amorphous InGaZnO4, O atom (bonded to 1 In, 1 Ga and 1 Zn; 2.38 Å from the defect) at an O vacancy (charge +2; the missing O was bonded to 1 In and 2 Zn; nearest metals In at 2.2 Å, Zn at 2.4 Å, Zn at 2.5 Å, Ga at 2.7 Å and Ga at 2.8 Å)
functional: LAK on r2SCAN geometries
remark: such values missed their lab check; a learned potential made the glass
electric quadrupole coupling constant C_Q of the O-17 nucleus: 5.32 MHz

BO adspecies on the Al termination of Al3Ta(110)
functional: rev-vdW-DF2
remark: this method missed its lab check
ΔEf (vs. BH3(g), H2O(g), H2(g)): -1.78 eV

the gas-phase ligand exchange Co(CH2CHCH2)(CO)3 + SiH3N(CH3)2 → Co(N(CH3)2)(CO)3 + SiH3CH2CHCH2
functional: transition-state theory with Eckart tunneling on ωB97M-V//ωB97X-D3(BJ)
remark: not checked against measurements; needs a change of spin, so may be far slower
log_10(reactive collisions/total collisions) at 100 °C for the triplet path in the high-P limit: -28.1
log_10(reactive collisions/total collisions) at 200 °C for the triplet path in the high-P limit: -23.2
log_10(reactive collisions/total collisions) at 300 °C for the triplet path in the high-P limit: -20.0
log_10(reactive collisions/total collisions) at 400 °C for the triplet path in the high-P limit: -17.8

TiN (100), bare, reaction Hf(NMe2)4 → C8H23HfN4* + H* (by C-H scission, on the surface's metal atoms; Hf(NMe2)4 = tetrakis(dimethylamido)hafnium) at a full inhibitor layer of acetic acid (bound by AcOH → C2H3O2* + ½ H2; 5.6 per nm²), 1.78 nm² cell
functional: optB88-vdW//r2SCAN+rVV10
remark: not checked against measurements; from a constrained structure, not a true saddle; its electronic state is in doubt
reaction barrier from the adsorbed state: 3.10 eV

hexagonal aluminum nitride (AlN) (P63mc, No. 186), wurtzite structure, in shear on (11-22) along [11-2-3], other stresses relaxed
functional: r2SCAN
remark: on a coarse k-mesh that may miss the band edges
band gap at the r2SCAN maximum stress: 4.25 eV

amorphous Si3N4 with 4.3 NH2 and 4.3 NH per nm², etch step (*N)3Si(NH2) + HF(g) → (*N)3SiF + NH3(g) (HF replacing NH2), at the Si that starts bonded to N at 1.73, N at 1.73, N at 1.79 and N at 1.79 Å, whose 1.73 Å bond breaks, 1.16 nm² cell
functional: HSE06-D3(BJ)//r2SCAN+rVV10
remark: its edge-sharing tetrahedra may be unusually reactive; one patch of a glass that a learned potential made; one site of one small amorphous model; the surface is metastable, as it has a lower form
theoretical E_LUMO − E_HOMO of the reacted thin slab (surface states counted, any gas product removed): 4.56 eV
E_HOMO − E_vac of the slab (after the step, any gaseous product desorbed): -5.57 eV
lowest unoccupied eigenvalue of the reacted slab, referenced to the vacuum level, with no gas-phase products present: -1.00 eV

amorphous mixed oxide of indium, gallium and zinc in the atomic proportions 3:2:1, 11 non-hydroxyl O atoms (those within 4 Å of the defect) at interstitial H (charge -1; as a hydroxyl; nearest metals Zn at 2.3 Å, In at 2.5 Å, Ga at 2.6 Å, In at 2.8 Å and In at 3.4 Å)
functional: r2SCAN
remark: not checked against measurements; a learned potential made the glass; it may ionize in a larger cell; metals trap two of the electrons, and in HSE06 such forms are almost never as stable as charge +1; without the cell's charged background, about 0.2 eV higher per unit of positive charge
average initial-state O 1s core-level binding energy shift relative to the same atoms in the defect-free structure: 0.05 eV

P42/nmc tetragonal modification of ZrO2, clamped to the polar phase's (101) plane at -1% biaxial strain, in its own lowest orientation
functional: PBEsol
remark: the same calculation in r2SCAN+rVV10 missed its lab check
average low-frequency dielectric constant at constant strain: 45.6
clamped static out-of-plane κ for a fourfold axis about 45° to the film normal: 41.8
lowest principal static κ at fixed strain: 19.5
middle principal static relative permittivity at fixed strain: 55.6
highest principal static relative permittivity at constant strain: 61.8

F ingress at the Si-terminated (111) face of TiSi2 (C54), axes a < b < c, the most weakly bound atom of an adsorbed layer of 10.3 F atoms/nm² (7 per cell), with the others left on the surface, from its most stable site up to 2.15 Å deep to that 2.15 to 4.3 Å deep
functional: BEEF-vdW on rescaled rev-vdW-DF2 geometries
remark: not checked against measurements; the clean surface is partly reconstructed; the layer reconstructs the surface, and other reconstructions may be lower; the saddle leads to a state with a displaced host atom
overall activation barrier Ea (not ZPE-corrected): 0.35 eV

amorphous SiBCN network in which 8% of the atoms are hydrogen (simulation cell Si28B24N54C8H10), one CO molecule
functional: transition-state theory on r2SCAN on r2SCAN+rVV10 geometries
remark: not checked against measurements; the glass is a bond-switching model; may hold only below about 10^4 Pa; for the intact gas, which may also react with the glass; may be too low, as a cell with no path isn't counted; uncertain by an order of magnitude or more; a real film may be far more permeable
decadic logarithm of the gas permeability coefficient in mol/(m s Pa), low-concentration limit, 25 °C, median of 4 model cells: -37.3

Mo-doped polar orthorhombic (Pca2_1) ZrO2 with Mo on 6.25% of the cation sites and compensating vacancies on 3.12% of the cation sites, stress-free, one quasi-random Zr29Mo2O64 cell, uniform polarization reversal through the tetragonal structure
functional: PBEsol
remark: not checked against measurements
barrier height for polarization switching: 34.3 meV per formula unit
reaction energy of polarization switching, E_final − E_initial, without dopant rearrangement: 4.1 meV per formula unit
c-axis spontaneous polarization, half the polarization change on switching: 53.8 μC/cm²

the gas-phase addition MoOCl3 + NH3 → Mo(NH2)(OH)Cl3
functional: transition-state theory with Eckart tunneling on PW6B95-D3(BJ)//ωB97X-D3(BJ)
remark: not checked against measurements; may be far slower at low pressure; the pair may be trapped as a complex
log₁₀[k∞(100 °C)/(cm³ molec⁻¹ s⁻¹)]: -28.0
log₁₀[k∞(200 °C)/(cm³ molec⁻¹ s⁻¹)]: -25.3
log₁₀[k∞(300 °C)/(cm³ molec⁻¹ s⁻¹)]: -23.3
log₁₀[k∞(400 °C)/(cm³ molec⁻¹ s⁻¹)]: -21.9

Co–Cd pair (neutral atoms, isolated), lowest electronic state found, relative to the separate atoms
functional: scalar-relativistic Hartree-Fock
remark: not checked against measurements
pair interaction energy at an interatomic distance of 2.2 Å: 2.379 eV
pair interaction energy at an interatomic distance of 2.4 Å: 1.358 eV

beta-gallia (C2/m, No. 12), vacancy–hydrogen complex (V_Ga–H_i), charge -2, at a 4-fold site of Ga, 4-fold site of Ga and a 4-fold site of Ga, C1 symmetry, atom: the defect's H, with 1 O as neighbours
functional: r2SCAN
Einstein frequency along the stiffest axis (all other atoms fixed): 3514 1/cm
second-highest vibrational wavenumber from the single-atom partial Hessian (all other atoms frozen): 844 1/cm
ν̃_E (softest axis, all other atoms fixed): 650 1/cm

gas-phase dissociation SnMe3(acac) → SnMe2(acac) + CH3, acac: acetylacetonato
functional: PBE0-D3(BJ)//ωB97X-D3(BJ)
remark: not checked against measurements
bond dissociation energy (BDE) at 0 K: 2.71 eV

amorphous mixed oxide of indium, gallium and zinc in the atomic proportions 5:1:6, O atom (bonded to 3 In and 1 Zn; 3.68 Å from the defect) at an O vacancy (charge 0; the missing O was bonded to 3 In; nearest metals In at 1.3 Å, In at 2.2 Å, In at 3.0 Å, Zn at 3.3 Å and In at 3.3 Å)
functional: r2SCAN
remark: such values missed their lab check; a learned potential made the glass; includes a lasting rearrangement of the glass; the sign means little, as η is near 1
electric quadrupole coupling constant C_Q of the O-17 nucleus: 1.37 MHz
η (EFG): 0.92